Q: What does rSCAN give for zinc gallium oxide (Cmcm, #63) (remark: doubtful: it includes the strain energy of another functional's geometry)?
A: The ΔH_f is -1.9 eV atom⁻¹.

Task: estimate the DFT (PBEsol) result for ordered Ba0.5Sr0.5TlI3 (R3, #146).
Answer: C13 13.15 GPa, C33 14.82 GPa, C44 4.06 GPa, median photon energy of the optical transitions 5.528 eV, polycrystalline Poisson's ratio ν (Hill average) 0.411 and v_L (polycrystal) 1.966 km s⁻¹

Q: What does PET-MAD-S 1.6+D3(BJ) (machine-learned potential) give for MgBeSnPbAs4 (C2, #5)?
A: The ΔH_f is -0.2 eV atom⁻¹.

Q: What does hybrid DFT (HSE06) give for Ag4SiGeS6 (P1) (+1% uniaxial strain along [100])?
A: The computed E_g^dir is 1.967 eV.

Q: What does DFT (PBEsol) give for Cd6S2SeTe3 (P3m1, #156)?
A: The ΔH_f is -0.5 eV atom⁻¹.

Task: estimate the DFT (r2SCAN) result for BaCdNH (P63mc, #186) (remark: doubtful: two programs disagree under PBEsol).
Answer: computed band-gap energy 1.4 eV

Q: What does DFT (PBEsol) give for a sheet of Ge2Bi2S5?
A: The conduction-band effective mass is 0.15 mₑ.

Q: What does DFT (r2SCAN) give for Ag2Cu3CoSn2 (Pm) (at 6 GPa)?
A: The a is 4.598 Å, the b-axis length is 4.373 Å, the unit-cell parameter c is 5.833 Å, the density ρ is 9.949 g/cm3, the mean nearest-neighbor separation is 2.615 Å and the shortest bond length from Ag to its first coordination sphere is 2.616 Å.